{"formula": "YAl2InN4", "sg": "I-4m2", "xc": "MACE-MPA-0 (machine-learned potential)", "atomic volume [Å³ per atom]": 11.5}
{"formula": "Cd6S2SeTe3", "sg": "Cm", "xc": "BLYP", "remark": "doubtful: it includes the strain energy of another functional's geometry", "formation energy [eV per atom]": -0.49}